DFT results

Ir2BiSbP2 [P21]; HSE12 (remark: doubtful: it includes the strain energy of another functional's geometry); E_mix (ref. IrSbP and IrBiP, both P21/c): 9.056 meV atom⁻¹